First-principles data

formula, theory, mean hole effective mass mh* [m0]
defect chalcopyrite zinc thiogallate, "r²SCAN, averaged at 300 K", 1.03